Computed values

[r2SCAN+SOC] Pd3Pt5In4 (space group P-1) (remark: doubtful: it includes the strain energy of another functional's geometry): energy of mixing from Pd2In and Pt2In in the C2/m structure = -20.65 meV/atom